DFT results

formula; space group; case; functional; remark; result; measured
MgC2; P42/mnm; -; DFT-r2SCAN; -; calculated electronic band gap 2.88 eV; -
Ca3AsP2; P-62m; neutral N interstitial, 36-atom cell; DFT-HSE06; -; "calculated highest occupied to lowest unoccupied eigenvalue gap 0.574 eV; net μ_spin per cell 1 μ_B; largest atomic spin magnetic moment 0.202 μ_B"; -
Pd2Ta (001) surface; I4/mmm; 8.4 Å thick layer; HSEsol; -; calculated electronic band gap 0.00 eV; -
Sc2Sb (101) surface; P4/nmm; 3.7 Å thick layer; DFT-HSE06; -; workfunction 2.23 eV; -
stibnite Sb2S3; Pnma; Mn substituting for Sb (5-fold site), 1 in 16; MGGAC; -; "net μ_spin per cell 3.989 μ_B; largest atomic spin magnetic moment 3.825 μ_B"; -
As3PTe6; Cm; -; rVV10; -; "mass density 5.771 g/cm³; average nearest-neighbor distance 2.775 Å; a-axis length 20.01 Å; lattice parameter b 4.123 Å; lattice parameter c 7.186 Å; lattice angle β of the conventional cell 97.51 degrees"; -
tavorite-type HFeSO5; -; -; rMS-RPBEl; not the ground state; largest atomic spin magnetic moment 4.202 μ_B; HFeSO5 (Pnma): ordered moment 4.55 μB (for Fe, 4.2 K, neutron powder diffraction)
MgPt6Pd; Fm-3m; neutral H interstitial, 32-atom cell, from the pure elements; r2SCAN+SOC; -; formation energy E_f 0.52 eV; -
NiSr8Ba6; R-3; -; DFT-HSE06; doubtful: it includes the strain energy of another functional's geometry; formation energy from the elements 0.00 eV atom⁻¹; -
Al6AsSb5; Cm; Te substituting for Sb (site 4 of 5), 1 in 30; vdW-DF-cx; doubtful: it includes the strain energy of another functional's geometry; ΔE_sub 0.36 eV; -
In2Ba6O; P21/c; N(i)^0 defect, periodic cell with 36 atoms; vdW-DF3-opt2; -; DOS within ~0.4 eV of E_F 0.941 states/eV per atom; -
Zn2NiFe (110) surface; P4/mmm; 5.5 Å thick layer; DFT-r2SCAN; -; surface formation energy 1.81 J m⁻²; -
Pt7Fe8Sb; C2/m; distant dopant pair; DFT-r2SCAN; -; minimum distance between the two antimony atoms 4.717 Å; -
GaAl3N2P2; Cm; (010) surface, 5.2 Å film; MS-PBEl; doubtful: it includes the strain energy of another functional's geometry; surface formation energy 0.64 J m⁻²; -
HfTiIrAl8; I4/mmm; -; PET-OMat-S (machine-learned potential); -; "Voigt–Reuss–Hill shear modulus 63.97 GPa; E_VRH 162.3 GPa; highest zone-center phonon frequency of the computed cell 434.8 1/cm; energy relative to the composition-weighted average of Hf2IrAl8 and Ti2IrAl8 in their P4/mmm forms 1.772 meV/atom; ν_VRH 0.269; polycrystalline longitudinal elastic wave velocity v_l 5.944 km/s"; -
Al5As3Sb2; Imm2; -; PET-MAD-S 1.6 (machine-learned potential); -; volume per atom 25.4 Å^3/atom; -
Al4RhIr2Ti (11-20) surface; R-3m; 6.4 Å thick layer; PBEsol+DMFT; not the ground state; calculated electronic band gap 0.00 eV; -
Al3Ag4Co; Pmm2; Pd(Co) defect, substituted fraction x = 1/4; WC; doubtful: it includes the strain energy of another functional's geometry; ΔE_sub -1.31 eV; -
Cr5Mo4; I4/mmm; Vac(Cr)^0 defect (14-fold site), periodic cell with 27 atoms; DFT-PBEsol; -; DOS within ~0.4 eV of E_F 0.817 states/eV per atom; -
Mg7Sb; P-6m2; Vac(Mg)^0 defect (site 1 of 3), periodic cell with 48 atoms; r2SCAN+D3(BJ); doubtful; DOS within ~0.4 eV of E_F 0.393 states/eV per atom; -
YK2CsI6; R3; Cs(K)^0 defect (site 1 of 2), periodic cell with 30 atoms; DFT-HSE06; -; "mean outward relaxation of the nearest neighbours around the defect 0.181 Å; largest displacement magnitude among host-lattice atoms 0.560 Å"; -
Ta2VO6; P42/mnm; Te substituting for Ta, 1 in 8; mTASK; not the ground state; "calculated maximum gap around the Fermi energy 0.830 eV; calculated highest occupied to lowest unoccupied eigenvalue gap 0.000 eV"; -
lanthanum fluorosulfide (11-20) surface; P-6m2; 12.3 Å thick layer; DFT (LDA); doubtful: it includes the strain energy of another functional's geometry; surface formation energy 1.07 J m⁻²; -
Ba4SiGeO8; Pm; -; DFT-PBEsol; -; energy relative to the composition-weighted average of Ba2SiO4 and Ba2GeO4 in their P21/m forms 3.208 meV/atom; -
MgY2CoO6; R-3; (11-20) surface, 10.8 Å film; DFT-PBEsol; -; magnetic moment 0.20 μB per atom; -
potassium hexabromoosmate; Fm-3m; S(Br) defect, doped with 16.7% sulfur; DFT-r2SCAN; doubtful: two programs disagree under PBEsol; optical extinction coefficient at a wavelength of 589 nm 0.972; -
BiSb2GaTe6; P1; sheet, 1 layer; rVV10; -; formation energy from the elements -0.07 eV atom⁻¹; -
Ni2ScP2 (100) surface; I4/mmm; 3.7 Å thick layer; DFT-PBEsol; -; DOS within ~0.2 eV of E_F 0.842 states/eV per atom; -
CrAgSrTe3 (010) surface; P21/m; 8.4 Å thick layer; HSEsol; -; magnetic moment 0.50 μB per atom; -
Sc4In3AlN8; Pm; neutral Al-on-In antisite (site 2 of 3), 32-atom cell, from the pure elements; DFT-r2SCAN; -; formation energy E_f -2.18 eV; -
GaIn2Sc2N5 (100) surface; C2/m; 9.2 Å thick layer; r2SCAN+SOC; -; surface formation energy 2.74 J m⁻²; -
NiCo3P4; Pm; Vac(P)^0 defect (next to 4 Co and 2 Ni), 32-atom simulation cell, with respect to the elemental phases; r2SCAN+rVV10; -; formation energy E_f 0.75 eV; -